DFT results

PBE0 predicts that TiSiO4 [Cmmm, orthorhombic] (+1.5% equibiaxial strain in (010), other strain components zero) has a calculated energy band gap of 3.42 eV.